DFT results

2% biaxially tensile-strained free-standing ML 2H-MoS₂ containing one N_S defect by HSE06 => most stable charge state for EF at midgap 0.00 e, highest stable charge state 0.00 e, most negative stable charge state -1 e